At the r²SCAN ΔSCF on r²SCAN+rVV10 geometries level, a surface Hf atom (bonded to 6 O, and to Cl of the adsorbate; 1.9 Å below the adsorbate-free surface's top heavy atom; one of 2 alike) beside intact adsorbed BCl3 on hydroxylated m-HfO2(-111) with terminal and bridging OH coverages of 2.3 and 2.3 nm⁻² (at a coverage of 0.76/nm²) (remark: its lab check passed, but had no case like this; a bond of the surface opens; less sure for a transition metal in a compound) shows a ΔEB(Hf 4f7/2) relative to the substrate line of 0.07 eV, an initial-state Hf 4f7/2 chemical shift referenced to the substrate signal of 0.03 eV and a ΔBE_final(Hf 4f7/2) vs. substrate peak of 0.04 eV. At the r²SCAN ΔSCF on r²SCAN+rVV10 geometries level, a Hf atom (in C9H17HfN2O3; bonded to 2 N and C, and to 2 O of the surface) of the adsorbed product of the step O-Hf(C5H5)(NMe2)2* + O3 → O-Hf(NMe2)2(C5H5O3)* (earlier: HfCp(NMe2)3 binds at O-H and loses NMe2 as HNMe2) on α-cristobalite SiO2(101) slab with single (Q3) silanols at a coverage of 4.9 nm⁻² (at a coverage of 0.61/nm²) (remark: not checked against measurements; the product may have lower forms; less sure for a transition metal in a compound) shows a binding-energy shift of the Hf 4f7/2 photoemission line relative to the Hf site bonded to 3 N and 5 C in the gas-phase HfCp(NMe2)3 precursor of 1.03 eV, an initial-state part of the Hf 4f7/2 shift (relative to Hf bonded to 3 N and 5 C in gaseous HfCp(NMe2)3) of 1.43 eV and a final-state (screening) part of the Hf 4f7/2 shift (relative to Hf bonded to 3 N and 5 C in gaseous HfCp(NMe2)3) of -0.40 eV.